Crystal, Method, Remark, Refractive index at 633 nm
amorphous B75N16C9 at 2.434 g/cm³, r2SCAN with HSE06's shift, a learned potential made the glass; this method failed a lab check: refractive index, 2.959